First-principles data

* zinc-blende AlAs (F-43m), Be on Al's site next to a vacancy of As, charge +2, C3v symmetry, local vibrational mode: the 2nd highest of 2 found about its light atoms, in a phonon gap: HSE06 at r2SCAN's lattice (remark: its lab check passed, but had no case like this) vibrational wavenumber in the harmonic approximation using a cell with 64 sites and a single k point 310 cm⁻¹
* C (#227), defect pair of a substitutional magnesium impurity and a substitutional tin impurity (Mg_C–Sn_C), charge +2, spin 1, about C3v symmetry, nucleus: C with 4 C at 1.50 to 1.55 Å, 1.5 Å from the atom with the most spin, mean of 3 alike: HSE06 hybrid DFT (remark: probably depends on the cell's size) A(¹³C) principal value (smallest in magnitude) -3.21 MHz, ¹³C hyperfine tensor eigenvalue with the second-largest absolute value -5.34 MHz, largest-magnitude principal component of the carbon-13 HFC tensor -5.43 MHz, core-polarization contribution to the ¹³C isotropic hyperfine coupling constant -0.16 MHz
* ZrSiO4 (I41/amd), In migration by the interstitial mechanism, path: the lowest for long-range travel along one line, charge +3: DFT (PBEsol) (remark: a rival form or path lies close; not checked against measurements) migration volume (positive if pressure raises the barrier) 0.1 Å3, biaxial strain sensitivity of the activation energy for migration, (001) plane, tension positive -218 meV/%, slope of the hopping barrier versus tensile strain for uniaxial loading along [100] -103 meV/%
* Sn-O bond breaking by OH⁻(aq) in SnO2 modeled as a Sn(OH)3-OSn(OH)3 cluster, 3 further explicit waters, etchant at 1 mol/L, hydrolysis: ωB97M-V/SMD//B3LYP-D4 (remark: this method missed its lab check; includes the metal's uptake of water; the metal may hold too few waters; forms with a further bridge, which can be much lower, were left out) G_rel of the reactant complex (RC) at 25 °C, with the infinitely separated reactants set to zero -154.2 kJ mol⁻¹, ΔG(separated reactants → TS) at 25 °C for Sn–O rupture -109.0 kJ mol⁻¹, Gibbs free energy change from the separated reactants to the product complex at 25 °C -109.3 kJ mol⁻¹
* gaseous Sc(OH)(OEt)2, name: diethoxo(hydroxo)scandium: binary-encounter-Bethe (BEB) theory on G0W0 levels//ωB97X-D3(BJ) (remark: not checked against measurements) total electron ionization cross section at 70 eV 21.5 Å², total electron ionization cross section at 100 eV 21.3 Å², total electron ionization cross section at 200 eV 17.4 Å², total electron ionization cross section at 500 eV 10.5 Å², total electron ionization cross section at 1000 eV 6.39 Å²
* sapphire (Al2O3), defect pair of zinc incorporated on the aluminum sublattice and an oxygen vacancy (Zn_Al–V_O), charge 0, spin 1/2, about C1 symmetry, nucleus: Al with 5 O at 1.80 to 1.96 Å, 3.33 Å from the atom with the most spin: r2SCAN on HSE06 geometries (remark: the isotropic part lacks core polarization) isotropic component of the aluminum-27 hyperfine interaction 30.5 MHz, ²⁷Al dipolar hyperfine coupling b (A∥ = a_iso + 2b) 5.77 MHz
* H-terminated GaN(000-1), reaction NH2(g) + H* → NH3(g) (abstraction by a radical) at a surface N atom, H on three top atoms in four, 1.05 nm² cell: transition-state theory on r2SCAN+rVV10 (remark: this method missed its lab check on barriers) log10 of the rate in s⁻¹ per unoccupied site for gas-phase reactant at 1 Torr crossing the barrier at 700 °C 3.8, log10 of the rate in s⁻¹ per unoccupied site for gas-phase reactant at 1 Torr crossing the barrier at 900 °C 3.8, log10 of the rate in s⁻¹ per unoccupied site for gas-phase reactant at 1 Torr crossing the barrier at 1100 °C 3.8, log₁₀ of the first-order rate constant for reaction from the adsorbed state, in s⁻¹, at 700 °C 10.3, log₁₀ of the first-order rate constant for reaction from the adsorbed state, in s⁻¹, at 900 °C 10.6, log₁₀ of the first-order rate constant for reaction from the adsorbed state, in s⁻¹, at 1100 °C 10.8
* amorphous As2Se3, reaction As-Se + H2 → As-H + H-Se of one molecule with one As-Se bond, mean over 3 typical bonds: r2SCAN+rVV10 (remark: this method missed its lab check on reaction energies; a learned potential made the glass; many such bonds gave no path; at some sites the attacked bond doesn't fully break) ΔrE relative to the infinitely separated molecule and glass, negative if exoergic 0.61 eV
* Hf0.5Zr0.5O2 (polar orthorhombic Pca2₁) doped with Mg on 6.25% of the cation sublattice and charge-balanced by vacancies on 3.12% of O sites, clamped to the polar phase's (111) plane at 0% biaxial strain, in its own lowest orientation, one quasi-random Hf15Zr15Mg2O62 cell: HSE06 on r2SCAN+rVV10 geometries (remark: not checked against measurements) shift of the highest occupied level from its position in the polar Pca2_1 film, using anion alignment 0.00 eV, conduction-band offset relative to the polar Pca21 film (anion-aligned) 0.00 eV
* gaseous ScCl2(NEtMe), name: dichloro(ethylmethylamido)scandium: binary-encounter-Bethe (BEB) theory on G0W0 levels//ωB97X-D3(BJ) (remark: not checked against measurements) peak electron-impact total ionization cross section (TICS) 21.8 Å², electron ionization (EI) cross-section peak energy 72 eV
* gaseous GaH2(PH3), name: dihydrido(phosphine)gallium: binary-encounter-Bethe (BEB) theory on Hartree-Fock orbitals with an ωB97M-V threshold (remark: this method missed its lab check) peak electron-impact total ionization cross section (TICS) 9.03 Å²
* gas-phase oxidative-addition pathway from Ru(PF3)4 + CH4 to RuH(CH3)(PF3)4: ωB97X-D3(BJ) product C-H distance for the bond that was broken 2.69 Å, Mayer's bond order for the ruptured carbon-hydrogen bond in the reaction product 0.00, d(Ru–C) of the new bond in the product 2.20 Å, Mayer bond order between the newly bonded Ru and C atoms in the product 0.83, d(Ru–H) of the new bond in the product 1.63 Å, Mayer bond order between the newly bonded Ru and H atoms in the product 0.79
* gallium zinc oxide (amorphous, 1 Ga per 2 Zn), O atom (bonded to 1 Ga and 2 Zn; 3.94 Å from the defect) at interstitial H (charge -1; as a hydroxyl; nearest metals Ga at 2.3 Å, Ga at 2.5 Å, Ga at 2.5 Å, Zn at 3.0 Å and Zn at 3.5 Å): r2SCAN meta-GGA (remark: such values missed their lab check; a learned potential made the glass; metals trap two of the electrons, and in HSE06 such forms are almost never as stable as charge +1) ¹⁷O QCC (C_Q) 5.12 MHz, quadrupolar asymmetry 0.66
* CH3CH(CH2)CH3* on Al/Cu-terminated θ-CuAl2(101), 1.41 nm² cell: r2SCAN+rVV10//rev-vdW-DF2 (remark: not checked against measurements; at best metastable in rev-vdW-DF2; may be far too high, as forms that rebuild the surface were set aside) E_f per adsorbate at 7.1 nm⁻² (average, referenced to CH4(g) and H2(g)) 4.25 eV
* bixbyite In2O3 (Ia-3), Ti on In's site next to interstitial O, charge +2, C1 symmetry, atom: the defect's O, with 1 O, 1 Ti and 1 In as neighbours: r2SCAN meta-GGA (remark: further local modes may be missing) highest local vibrational mode (LVM) frequency with only this atom allowed to move 778 cm⁻¹, ν̃_E (intermediate-stiffness axis, all other atoms fixed) 405 cm⁻¹, lowest vibrational wavenumber from the single-atom partial Hessian (all other atoms frozen) 242 cm⁻¹
* cod adsorbed on Rh(100), cod: 1,5-cyclooctadiene: detailed balance with unit sticking on r2SCAN+rVV10//rev-vdW-DF2 (remark: the same calculation in rev-vdW-DF2 missed its lab check on binding energies) log10 of the rate constant for desorption in s⁻¹ at 200 °C -12.2, log10 of the rate constant for desorption in s⁻¹ at 300 °C -6.9, log10 of the rate constant for desorption in s⁻¹ at 400 °C -3.2
* rutile (TiO2), chromium incorporated on the titanium sublattice (Cr_Ti), charge 0, spin 1, about C2 symmetry, nucleus: O with 2 Ti at 1.90 to 2.01 Å and 1 Cr at 1.93 Å, 1.93 Å from the atom with the most spin, mean of 2 alike: r2SCAN on HSE06 geometries (remark: in a test radical the isotropic part was over 25% off the all-electron value) ¹⁷O isotropic hyperfine coupling constant 0.77 MHz, anisotropic ¹⁷O hyperfine coupling constant b (A∥ = a + 2b) -2.09 MHz
* near-interfacial N-DB (backed by 2 Si, H added) in the Si3N4/Si(001) stack, 3.3 Å into the amorphous Si3N4 from interface 2: HSE06 hybrid DFT (remark: one site in one model) net spin polarization N↑ − N↓ in charge state 0 0.00 μ_B
* one P atom on defective freestanding ML 1H-WS2 (single S vacancy in the top plane), where it lands from above: r2SCAN+rVV10 out-of-plane height above the sheet mid-plane 1.54 Å, net Bader charge of phosphorus -0.49 e, μ_P (PAW sphere) 0.13 μ_B, shortest distance between the guest P and the W atoms of the sheet 2.39 Å, greatest distance by which a membrane atom is displaced 0.14 Å, net spin moment 1 μ_B
* Hf-doped ZnO (P63mc, 6.25% of Zn sites substituted, 2.6×10²¹ cm⁻³), periodic array of neutral dopants, at the undoped r2SCAN lattice, site symmetry 3m, no spin-orbit coupling: r2SCAN meta-GGA (remark: the same calculation in HSE06 missed its lab check; another form is close in energy, and other methods may prefer it) computed change in Eg on adding as many electrons to the undoped host in jellium -0.115 eV, absorption-edge blueshift for the pristine host with as many added electrons and a uniform compensating background 2.667 eV, optical mass of the pristine host at the same free-electron density with compensating jellium 0.705 m₀, Drude plasma frequency of the pristine host with the same electron concentration and a uniform compensating background 3.22 eV
* ZnTe (#216), phosphorus incorporated on the tellurium sublattice (P_Te), in its lowest form at each charge: HSE06 hybrid DFT (remark: not checked against measurements) elastic dipole P at charge -1, Fermi level at the valence band maximum, with Pij = P δij (positive for expansion of the host) -6.2 eV
* reaction Mo((CH3)3CN)2Cl2* + Al* → Mo((CH3)3CN)2Cl* + AlCl* on Mo(110) precovered with 14.3 Al per nm², 1.75 nm² cell: harmonic transition-state theory on rev-vdW-DF2 (remark: this method missed its lab check on clean surfaces' barriers; an adsorbed state may be short-lived; it may split as it lands; may be too fast, as any rise to the separated fragments isn't counted) base-10 logarithm of the per-site forward rate constant in s⁻¹ at 200 °C and unit coverages 8.9, base-10 logarithm of the per-site forward rate constant in s⁻¹ at 300 °C and unit coverages 9.6, base-10 logarithm of the per-site forward rate constant in s⁻¹ at 400 °C and unit coverages 10.2
* amorphous InGaZnO_x (In/Ga/Zn molar ratio 10/1/1), O atom (bonded to 3 In and 1 Zn; to 4 In without the defect; 3.85 Å from the defect) at interstitial H (charge +1; as a hydroxyl; nearest metals Zn at 2.5 Å, In at 2.8 Å, In at 2.9 Å, In at 3.0 Å and In at 3.0 Å): r2SCAN meta-GGA (remark: such values missed their lab check; a learned potential made the glass; the structure isn't a minimum in HSE06; includes a lasting rearrangement of the glass) ¹⁷O QCC (C_Q) -2.08 MHz, quadrupolar asymmetry 0.45
* the aqueous cleavage of the Si-O bond of SiF3-OSi(OH)3 (a cluster model of SiO2) by acid hydrolysis with H3O⁺, 1 further explicit water, etchant at 1 mol/L, associative path: PBE0-D3(BJ)/SMD//B3LYP-D4 (remark: this method missed its lab check; the change with temperature is unreliable; a lower path may exist; with so few waters the barrier may be far off) log10(k_Eyring/s⁻¹) per bond at 80 °C with 1 mol/L etchant -4.3, log10(k_Eyring/s⁻¹) per bond at 160 °C with 1 mol/L etchant -2.8